H interstitial in amorphous Al-Sn-Zn-O (Al:Sn:Zn = 1:2:4), mean over 3 sites with 1 Sn around the site / DFT-HSE06 (remark: a learned potential made the glass; probably too shallow; leaves out levels buried in the valence band) / position of the filled H Kohn–Sham state relative to the CBM at charge -1 -2.42 eV